Simulation summary

## Si in place of one Cu atom 4.1 Å below the Cu(111) surface
rev-vdW-DF2 results
remark: this method missed its lab check on pure metals
formation energy of substitutional Si on the Cu site (referenced to the elemental solids): -0.25 eV

## Si_Ni antisite 0.3 Å below the Ni/Si-terminated NiSi(111) surface, indices refer to a cell with b < a < c
rev-vdW-DF2 results
remark: this method missed its lab check on pure metals
incorporation energy of Si in place of Ni with respect to crystalline Si and ferromagnetic crystalline Ni: 1.21 eV
E_segr from a like site at 4.0 Å depth to this site (negative if exothermic): -1.18 eV

## Si_W in a-WSi2, site average
r2SCAN results
remark: not checked against measurements; a learned potential made the glass; the glass settled further at some sites
substitutional formation energy referenced to bulk Si and bulk W: 1.73 eV

## substitutional Ru at the Al site 5.5 Å below the Al-terminated γ-TiAl(110) surface, (hkl) based on the 4-atom cell
RPBE on rescaled rev-vdW-DF2 geometries results
remark: the same calculation in rev-vdW-DF2 missed its lab check on pure metals
formation energy of substitutional Ru on the Al site (referenced to the elemental solids): -0.20 eV

## single As-for-Ti substitution 1.8 Å under the terminating Si plane of C54 TiSi2(111), lattice parameters a < b < c, As moves off the lattice site on relaxation
RPBE on rescaled rev-vdW-DF2 geometries results
remark: the same calculation in rev-vdW-DF2 missed its lab check on pure metals; the clean surface is partly reconstructed; metastable, as the impurity lies lower away from the site
E_subst for As replacing Ti, with μ(As) = E(AsH3, gas) − (3/2)E(H2, gas) and μ(Ti) = E(solid Ti) per atom: 2.54 eV
E_segr from a like site at 4.7 Å depth to this site (negative if exothermic): -1.31 eV

## substitutional Hf at the Ta site 4.2 Å below the Si-terminated TaSi2(10-12) surface
r2SCAN+rVV10 on rescaled rev-vdW-DF2 geometries results
remark: the same calculation in rev-vdW-DF2 missed its lab check on pure metals
formation energy of substitutional Hf on the Ta site (referenced to the elemental solids): 0.05 eV

## Cl in place of one Mo atom 2.5 Å below the Mo(111) surface
BEEF-vdW on rescaled rev-vdW-DF2 geometries results
remark: the same calculation in rev-vdW-DF2 missed its lab check on pure metals
E_sub (Cl from HCl(g) − ½H2(g), Mo to Mo(s)): 4.38 eV
E_segr from a like site at 5.2 Å depth to this site (negative if exothermic): 0.07 eV

## single S-for-Si substitution 0.6 Å under the mixed Co–Si termination of CoSi(100), S shifts off the site during geometry optimization
BEEF-vdW on rescaled rev-vdW-DF2 geometries results
remark: the same calculation in rev-vdW-DF2 missed its lab check on pure metals; the clean slab may be magnetic
S-for-Si substitutional energy with μ(S) = E(H2S, gas) − E(H2, gas) and μ(Si) = E(solid Si) per atom: 0.54 eV